Simulation summary

DFT (PBE) run on HfZrTi₂Si₄ (space group Pm) (remark: doubtful: it includes the strain energy of another functional's geometry) finished: ΔE_f = -0.8 eV per atom